Simulation summary

GGA-PBE run on Cs1 Rb1 Te1 (F-43m) finished: formation enthalpy = -1.02 eV/atom
GGA-PBE run on Nd3Re2B10 (P2/m) finished: formation enthalpy = -0.38 eV/atom
GGA-PBE run on Be3 Mn1 N4 (Pmn21) finished: formation enthalpy = -0.56 eV/atom
r2SCAN+rVV10 run on Hg1 Po3 Pt2 (P-3m1) finished: formation enthalpy = -0.24 eV/atom
r2SCAN+D4 run on tetrafluorophosphorane (Cmcm) finished: formation enthalpy = -2.27 eV/atom
r2SCAN+rVV10 run on F5 Li9 O4 Pd2 (Immm) finished: formation enthalpy = -2.34 eV/atom
r2SCAN+D4 run on zirconium dichloride (Pmmn) finished: formation enthalpy = -1.92 eV/atom; vs observed: ZrCl2 (phase not stated): formation enthalpy -502 kJ/mol (298.15 K)
GGA-PBE run on As6 Ir3 Lu4 Ru4 (I4/mmm) finished: formation enthalpy = -0.76 eV/atom
r²SCAN run on Ac1 B4 Ir4 (P42/n) finished: formation enthalpy = -0.58 eV/atom
r2SCAN+U run on BaCr2F12 (R-3) finished: formation enthalpy = -2.73 eV/atom
r²SCAN run on Be4 Mo1 Ti1 (F-43m) finished: formation enthalpy = -0.25 eV/atom
r2SCAN+rVV10 run on Br3 K1 Ni1 (P63/mmc) finished: formation enthalpy = -1.19 eV/atom